Compound & Space group & System & Method & Remark & Result \\
\hline
V2CrRh5 & Amm2, no. 38 & - & PBEsol+DMFT & not the ground state & maximum long-time d-shell magnetic moment in the paramagnetic phase 2.314 Bohr magnetons; maximum short-time (τ = 0) d-shell moment 2.942 Bohr magnetons \\
wurtz-stannite Cu2FeSiS4 & - & - & PBEsol+DMFT & - & maximum long-time d-shell magnetic moment in the paramagnetic phase 3.784 Bohr magnetons; maximum short-time (τ = 0) d-shell moment 3.822 Bohr magnetons \\
orthorhombic MnAl6 & - & - & PBEsol+DMFT & - & maximum long-time d-shell magnetic moment in the paramagnetic phase 0.209 Bohr magnetons; maximum short-time (τ = 0) d-shell moment 1.889 Bohr magnetons \\
Mn4GeS8 & R-3m, no. 166 & - & PBEsol+DMFT & - & maximum long-time d-shell magnetic moment in the paramagnetic phase 4.121 Bohr magnetons; maximum short-time (τ = 0) d-shell moment 4.210 Bohr magnetons \\
CoPtNi3(11-20) surface & R3m, no. 160 & 3.9 Å slab & PBEsol+DMFT & - & maximum long-time d-shell magnetic moment in the paramagnetic phase 1.614 Bohr magnetons; maximum short-time (τ = 0) d-shell moment 1.884 Bohr magnetons; mass enhancement factor 3.719 \\
RbKMnF6 & F-43m & - & PBEsol+DMFT & - & maximum long-time d-shell magnetic moment in the paramagnetic phase 2.945 Bohr magnetons; maximum short-time (τ = 0) d-shell moment 3.099 Bohr magnetons \\
TlMnAlF6 & P312, no. 149 & O substituting for F, 1 out of 18 & PBEsol+DMFT & - & maximum long-time d-shell magnetic moment in the paramagnetic phase 4.918 Bohr magnetons; maximum short-time (τ = 0) d-shell moment 4.926 Bohr magnetons \\
NbTe4 & C2/c, no. 15 & Au substituting for Nb, 1 out of 6 & PBEsol+DMFT & - & maximum long-time d-shell magnetic moment in the paramagnetic phase 0.084 Bohr magnetons; maximum short-time (τ = 0) d-shell moment 1.731 Bohr magnetons \\
Mn7InN2 & P4/mmm, no. 123 & neutral N vacancy, supercell of 40 atoms & PBEsol+DMFT & - & maximum long-time d-shell magnetic moment in the paramagnetic phase 3.856 Bohr magnetons; maximum short-time (τ = 0) d-shell moment 3.953 Bohr magnetons \\
NbTe3 & P2_1/m, no. 11 & - & PBEsol+DMFT & - & maximum long-time d-shell magnetic moment in the paramagnetic phase 0.170 Bohr magnetons; maximum short-time (τ = 0) d-shell moment 1.758 Bohr magnetons; mass enhancement factor 1.093 \\
TiTaO4(001) surface & P2/c, no. 13 & 7.5 Å slab & PBEsol+DMFT & - & maximum long-time d-shell magnetic moment in the paramagnetic phase 0.922 Bohr magnetons; maximum short-time (τ = 0) d-shell moment 1.358 Bohr magnetons \\
FeAl & Pm-3m & Ta substituting for Fe, 1 in 16 & PBEsol+DMFT & - & maximum long-time d-shell magnetic moment in the paramagnetic phase 0.614 Bohr magnetons; maximum short-time (τ = 0) d-shell moment 1.770 Bohr magnetons \\
Ca2PdPt5Al4 & Cmmm, no. 65 & - & PBEsol+DMFT & - & maximum long-time d-shell magnetic moment in the paramagnetic phase 0.000 Bohr magnetons; maximum short-time (τ = 0) d-shell moment 0.653 Bohr magnetons; mass enhancement factor 1.001 \\
TiVRhGa & F-43m, no. 216 & Ag substituting for Rh, 1 out of 8 & PBEsol+DMFT & - & maximum long-time d-shell magnetic moment in the paramagnetic phase 2.535 Bohr magnetons; maximum short-time (τ = 0) d-shell moment 2.901 Bohr magnetons \\
VSnS4(001) surface & P2_1/c, no. 14 & 9.3 Å slab & PBEsol+DMFT & - & maximum long-time d-shell magnetic moment in the paramagnetic phase 2.331 Bohr magnetons; maximum short-time (τ = 0) d-shell moment 2.670 Bohr magnetons \\
Cu3Au-type PtNi3 & - & - & PBEsol+DMFT & - & maximum long-time d-shell magnetic moment in the paramagnetic phase 0.324 Bohr magnetons; maximum short-time (τ = 0) d-shell moment 1.056 Bohr magnetons \\